{"formula": "EI fragmentation ReO(OH) + e⁻ → [OH]⁺ + ReO + 2e⁻ (gas phase)", "xc": "PBE0-D3(BJ)//ωB97X-D3(BJ)", "remark": "not checked against measurements; a ground state's spin is unsure; lacks the spin-orbit correction", "E_th (thermochemical, 0 K) [eV]": 17.98}
{"formula": "the gas-phase dissociative ionization e⁻ + AlMe2(vinyl) → AlMe2 + C2H3⁺ + 2 e⁻", "xc": "CCSD(T)//ωB97X-D3(BJ)", "remark": "not checked against measurements", "E_th (thermochemical, 0 K) [eV]": 12.57}